First-principles data

rutile tungsten(IV) oxide
functional: rev-vdW-DF2
calculated Eg: 0.00 eV

Zn2Cd3S3Te2(100) surface in No. 119, 8.4 Å slab
functional: PBEsol
calculated Eg: 1.04 eV

AgCaAsO4 in No. 82
functional: HSE06
calculated Eg: 3.33 eV

GaAg2Ca(10-10) surface in No. 166, 5.2 Å slab
functional: r²SCAN
calculated Eg: 0.00 eV

Ba2SeTe(110) surface in No. 123, 10.1 Å slab
functional: PBEsol
calculated Eg: 1.67 eV

Mg2AgGaSe4 in I-42m
functional: HSE06
calculated Eg: 2.47 eV

Lu2S2Te in Immm, (010) surface, 5.2 Å film
functional: SG4
calculated Eg: 2.41 eV

Cr3C in No. 62
functional: HSE12s
calculated Eg: 0.00 eV

CuRuYLa, thin film exposing the (110) face, ca. 7 Å thick
functional: PBEsol
calculated Eg: 0.00 eV

Nb2YGdO8 in No. 119
functional: BEEF-vdW
calculated Eg: 3.74 eV

Au4LiNa3Br8 in No. 166
functional: RS-DDH
calculated Eg: 5.11 eV

In2RhMg(001) surface in No. 63, 12.6 Å slab
functional: HSE06
calculated Eg: 0.00 eV

AuAg2InSn in Fmm2
functional: HSE06
calculated Eg: 0.00 eV

AlLaGe2(001) surface in No. 63, 11.8 Å slab
functional: HSE06
calculated Eg: 0.00 eV

Ga7In in No. 139
functional: PBEsol
calculated Eg: 0.00 eV

CdF2 in P42/mnm, (110) surface, 10.8 Å film
functional: HSE06
calculated Eg: 4.47 eV
expt.: bulk CdF2 (Fm-3m): band gap = 8.0 eV (approximate)

Cd4ZnSe2Te3 in R3m, (11-20) surface, 4.4 Å film
functional: HSE06
calculated Eg: 2.81 eV

orthorhombic YFO
functional: TM
calculated Eg: 0.32 eV
expt.: band gap = 2.6 eV (n-type electrode)

AgBa2O4(001) surface in No. 139, 6.4 Å slab
functional: HSE06
calculated Eg: 0.00 eV

YbNiGa in Pnma
functional: HSE06
calculated Eg: 0.00 eV

Cd2BaLi2Ge2(10-11) surface in No. 166, 11.7 Å slab
functional: PBEsol
calculated Eg: 0.00 eV

CaP4(010) surface in No. 14, 10.3 Å slab
functional: HSE06
calculated Eg: 1.44 eV

Cd4SeSPo2 in No. 82
functional: r²SCAN
calculated Eg: 0.37 eV

Sn2SiSe4 in No. 8
functional: HSE06
calculated Eg: 1.00 eV